First-principles data

Formula & Symmetry & Theory & Mean E_vac for a set of vacancies [eV] \\
\hline
Fe₃Pt₇ & #12 & r2SCAN & 1.11 \\
CaCu5-type LaNi₅ & #191 & r2SCAN+rVV10 & 1.30 \\
Pd₁₂Au₃Sb & #123 & r2SCAN & 0.58 \\
YAgSn & P-62m & r2SCAN & 1.50 \\
La₃Zn₃Al₂ & #63 & r2SCAN & 1.35 \\
TiTa₂Fe₈Al & #160 & r2SCAN & 2.26 \\
Dy₂MgSi₂ & #127 & r2SCAN & 2.23 \\
ScPdZn & #63 & r2SCAN & 1.51 \\